Computed values

a-HfO2 with a surface OH coverage of 6.7 per nm², reaction [C4H10O3P]* + Ru(tmm)(CO)3 → [C4H10O3P]Ru(tmm)(CO)2* + CO (Ru(tmm)(CO)3 = tricarbonyl(trimethylenemethane)ruthenium) at a full inhibitor layer of butylphosphonic acid (bound by BuPO3H2 + OH* → PC4H10O3* + H2O; 3.3 per nm²), less one molecule per cell,, surface cell area 1.19 nm², p = 10 Pa by transition-state theory on optB88-vdW//r²SCAN+rVV10 (remark: not checked against measurements; one patch of a glass that a learned potential made; the separated products may be too high; with estimated vibrations) → Arrhenius activation energy of the gaseous product's desorption step, 250 °C 0.16 eV, log10 of the first-order rate constant for desorption of the gaseous product in s⁻¹ at 250 °C 12.4
hydroxylated α-cristobalite SiO2(101) (4.9 single silanols/nm²), reaction O-H* + MoOCl4 → O-MoOCl3* + HCl, surface cell area 1.63 nm², p = 10 Pa by transition-state theory on optB88-vdW//r²SCAN+rVV10 (remark: not checked against measurements) → Arrhenius activation energy of the gaseous product's desorption step, 250 °C 0.41 eV, log10 of the first-order rate constant for desorption of the gaseous product in s⁻¹ at 250 °C 11.9
a-Si3N4 with 4.3 NH2/nm² and 4.3 NH/nm², reaction N-H* + HfCp2Me2 → N-Hf(C5H5)2Me* + CH4 (HfCp2Me2 = bis(cyclopentadienyl)dimethylhafnium), surface cell area 1.16 nm², p = 10 Pa by transition-state theory on HSE06-D3(BJ)//r²SCAN+rVV10 (remark: not checked against measurements; its edge-sharing tetrahedra may be unusually reactive; one patch of a glass that a learned potential made; the slab has a lower form) → Arrhenius activation energy of the gaseous product's desorption step, 250 °C 0.10 eV, log10 of the first-order rate constant for desorption of the gaseous product in s⁻¹ at 250 °C 12.6
a-Al2O3 with a surface OH coverage of 7.2 per nm², reaction O-H* + TiCl4 → O-TiCl3* + HCl, surface cell area 1.11 nm², p = 10 Pa by transition-state theory on r²SCAN+rVV10 (remark: not checked against measurements; one patch of a glass that a learned potential made; other bonds change too; the slab has a lower form; with estimated vibrations) → Arrhenius activation energy of the gaseous product's desorption step, 250 °C 0.42 eV, log10 A (s⁻¹) for desorption of the gaseous product at 250 °C 17.0, log10 of the first-order rate constant for desorption of the gaseous product in s⁻¹ at 250 °C 13.0